Computed values

## SnSi2GeO8 (P-1)
DFT (r2SCAN) results
m_e*: 0.34 m0

## VW2NbS8 (Pmm2), arsenic dopant on a sulfur site (As_S) (next to 2 Nb and 1 W), x_As = 12.5%
optB88-vdW results
net spin magnetization integrated over the cell: 0.001 μB

## WTi3C4 (R-3m)
DFT (r2SCAN) results
average DOS within approximately ±0.4 eV of the Fermi level: 0.253 states/eV per atom

## α-quartz SiO2 (P3221), (0001) surface, 10.9 Å film
DFT-PBEsol results
surface energy σ: 2.38 J m-2
measured: SiO2 (quartz, P3121): mean surface energy = 0.78 J/m² (powder)

## GaAlAsBi (R3m)
DFT (r2SCAN) results
calculated E_g: 0.00 eV

## ordered Ta0.5Nb0.5P (Cm)
PET-OMAD-S (machine-learned potential) results
Voigt–Reuss–Hill shear modulus: 100.5 GPa
Hill Young's modulus E_H: 256.2 GPa
ν (Hill average): 0.274

## Zr3CN (R3c), neutral nitrogen monovacancy (V_N), 30-atom cell, μ_i = μ_i(pure element)
DFT (r2SCAN) results
defect formation enthalpy ΔH_f: 3.83 eV

## ordered SbTe0.5Se0.5 (P3m1), phosphorus dopant on a tellurium site (P_Te) (site 2 of 3), 1/9 substitution
DFT (LDA) results
remark: doubtful
calculated ε(lowest unoccupied) − ε(highest occupied): 0.000 eV

## B6C3SeS2, two-dimensional crystal
SevenNet-l3i5 (machine-learned potential) results
remark: doubtful: the cell and its end members may not have kept one structure
mixing energy relative to isostructural B2CSe and B2CS sheets: -6.776 meV/atom

## ordered LiCl0.75Br0.25 (C2/m)
DFT-PBEsol results
lowest optical phonon frequency at Γ (imaginary shown as negative): 93.17 cm^-1
mean high-frequency relative permittivity: 3.206
n_∞ (orientational average): 1.790

## CoNi2Al3 (P4/mmm), (110) surface, 6.0 Å film
DFT (LDA) results
average DOS within approximately ±0.2 eV of the Fermi level: 0.623 states/eV per atom

## SnSiGe2 (R3m), (11-20) surface, 8.2 Å film, hydrogen-capped
DFT-PBE results
remark: doubtful: it includes the strain energy of another functional's geometry
surface energy γ relative to the bulk crystal and gas-phase H2: 0.213 J m-2

## galena (PbS) (Fm-3m), (001) slab, film thickness 9.0 Å
WC results
valence band maximum below the vacuum level: 4.44 eV
measured: PbS (Fm-3m): ionisation energy = 5 eV (photoemission threshold)

## VTaC2 (R-3m), molybdenum dopant on a vanadium site (Mo_V), x_Mo = 25%
DFT-PBEsol results
average DOS within approximately ±0.4 eV of the Fermi level: 0.423 states/eV per atom

## Mo2SSe3 (Cm)
r2SCAN+rVV10 results
remark: doubtful
m_e*: 0.58 m0

## LuSc3Au4Sn4 (P-43m)
r2SCAN+rVV10 results
speed of sound (shear waves, polycrystal): 2.324 km/s
Debye characteristic temperature from elastic data: 272.8 K

## pyrite-type IrS2, (001) slab, film thickness 8.5 Å
DFT-PBEsol results
vacuum work function: 5.05 eV

## AlB3P2As2 (R3m)
DFT (LDA) results
volume per atom: 14.4 Å³ per atom

## InGaAlP3 (P3m1), (11-20) slab, film thickness 5.9 Å
DFT-PBEsol results
mean NN distance: 2.369 angstrom
vertical distance between the film's topmost and bottommost nuclei: 4.660 angstrom
min. internuclear distance: 2.314 angstrom

## AuI (P42/ncm), two-dimensional crystal, layer count 3
DFT (LDA) results
calculated smallest direct gap: 1.605 eV

## corundum-type Ga2O3
HSE06@PBE results
calculated smallest direct gap: 4.636 eV
measured: smallest direct gap = 5.3 eV (α (corundum))

## ordered AlP0.2As0.8 (Cm), germanium dopant on an aluminum site (Ge_Al) (site 1 of 5), 1/15 substitution
DFT-PBE results
remark: doubtful
net spin magnetization integrated over the cell: 0.197 μB
maximum local spin moment: 0.028 μB

## Sr2TiNbO6 (I4/m), yttrium dopant on a strontium site (Y_Sr), x_Y = 25%
BLYP results
average DOS within approximately ±0.4 eV of the Fermi level: 0.318 states/eV per atom

## Al2CS (P3m1), gallium dopant on an aluminum site (Ga_Al) (4-fold site), 1/18 substitution
SCAN results
remark: doubtful: it includes the strain energy of another functional's geometry
substitutional energy: 1.06 eV